Relaxed structures from a DFT study of the recoil ejection of HfF5 from the surface of a rearranged form of fluorinated monoclinic HfO2(-111), with F, then modified (O replaced by 2 F: 1.5 per nm²); 1 Hf-F and 5 F-Hf bonds to the surface and whose Hf lies 3.77 Å below the highest atom

They can include metastable forms, forms that only their symmetry keeps from distorting, and reference structures, such as a clean host or a free molecule. Many lattices were held, and may come from another functional. Learned potentials proposed many of the starting structures, and made any amorphous part.

A slab (52 F, 36 Hf and 46 O atoms), relaxed in r2SCAN with the first 48 atoms held:
134
Lattice="11.8704 0 0 -4.9449 11.0328 0 0 0 27.2" pbc="T T F"
F 9.338 1.95 2.002
F 3.736 5.632 2
F -1.868 9.308 2
F 6.496 1.331 2.55
F 0.893 5.012 2.549
F 7.156 8.689 2.55
F 2.478 2.904 2.79
F 8.741 6.584 2.793
F 3.136 10.257 2.793
F -0.059 2.375 2.91
F 6.208 6.051 2.912
F 0.603 9.726 2.913
F 7.902 3.656 3.112
F 2.297 7.333 3.113
F -3.308 11.009 3.113
F 10.588 0.273 3.436
F 4.982 3.952 3.436
F -0.624 7.63 3.437
O 4.238 0.622 3.831
Hf 9.644 2.478 3.787
O -1.368 4.301 3.831
Hf 4.039 6.155 3.787
O 4.898 7.978 3.832
Hf -1.566 9.832 3.787
Hf 6.326 0.195 4.047
Hf 0.721 3.875 4.045
Hf 6.986 7.552 4.046
Hf 3.796 2.488 4.232
Hf -1.809 6.166 4.234
Hf 4.457 9.844 4.233
F 8.348 0.873 4.5
F 2.743 4.551 4.499
F -2.862 8.229 4.502
Hf 0.484 0.349 4.714
Hf 6.749 4.027 4.713
Hf 1.143 7.705 4.713
F 1.806 2.053 4.871
O 5.873 2.157 4.941
F 8.072 5.729 4.874
O 0.267 5.835 4.941
F 2.467 9.407 4.875
O 6.533 9.512 4.942
O -0.677 2.062 5.205
O 5.588 5.74 5.205
O -0.017 9.419 5.206
O 8.494 3.226 5.455
O 2.889 6.904 5.455
O -2.716 10.583 5.455
O 3.801 2.869 6.185
O -1.795 6.594 6.164
O 4.456 10.256 6.175
O 6.61 0.186 6.501
O 0.991 3.847 6.488
O 7.246 7.558 6.545
O 0.211 0.277 6.782
O 6.471 3.927 6.806
O 0.867 7.622 6.78
Hf 5.513 1.952 7.036
Hf -0.112 5.626 7.028
Hf 6.139 9.337 7.104
Hf -0.312 2.277 7.241
O -1.386 4.077 7.246
O 4.232 0.404 7.255
Hf 5.946 5.98 7.328
O 4.839 7.774 7.27
Hf 0.365 9.637 7.275
Hf 8.538 3.512 7.505
O 4 5.333 7.547
Hf 2.907 7.162 7.509
Hf -2.663 10.868 7.518
O 9.626 1.695 7.564
O -1.535 9.035 7.605
Hf 8.371 0.083 7.779
Hf 2.708 3.799 7.791
Hf -2.886 7.506 7.761
O 8.039 5.53 7.998
O 1.716 1.838 8.069
O 2.383 9.194 8.106
O 1.573 5.596 8.242
O 7.235 1.935 8.303
O -3.934 9.35 8.26
F -1.212 6.418 8.549
F 4.434 2.765 8.591
O 5.124 10.241 8.619
F -0.312 2.629 9.317
O 5.986 6.339 9.329
F 0.419 10.185 9.336
O 8.899 3.673 9.61
O 3.212 7.141 9.582
O -2.26 11.025 9.619
F 0.763 7.569 9.708
O 2.235 3.741 9.791
O -3.291 7.416 9.771
O 7.974 0.028 9.886
F 6.507 3.834 10.047
Hf 7.823 5.534 10.115
Hf 1.567 1.702 10.211
O 0.218 0.088 10.29
Hf 2.17 9.002 10.265
Hf 7.65 2.081 10.406
F 6.341 8.722 10.414
Hf 1.837 5.715 10.471
Hf -3.504 9.411 10.517
F -0.127 4.935 10.578
Hf 5.153 10.665 10.636
F 5.805 1.298 10.883
Hf 4.897 7.072 10.922
O 9.623 1.578 10.968
O 3.993 8.995 11.029
F -1.47 9.097 11.036
Hf -1.513 3.496 11.325
O 3.819 5.444 11.331
Hf 4.16 0.01 11.372
O 3.243 1.915 11.373
F 9.391 5.372 11.413
F 0.319 2.47 11.639
F 6.669 6.066 11.663
F 1.943 7.379 11.738
F 1.011 9.883 11.663
F 8.156 3.231 11.976
F -2.822 10.823 11.976
F 1.719 4.643 12.23
Hf 3.619 3.655 12.342
F 7.875 8.629 12.309
F 5.489 3.453 12.512
F 5.776 10.335 12.542
F 5.281 7.686 12.826
F 4.414 0.23 13.204
F -1.379 3.666 13.169
Hf 6.551 8.946 14.055
F 3.246 3.524 14.164
F -4.113 10.288 14.589
F 7.285 7.414 14.861
F 5.069 9.336 15.146
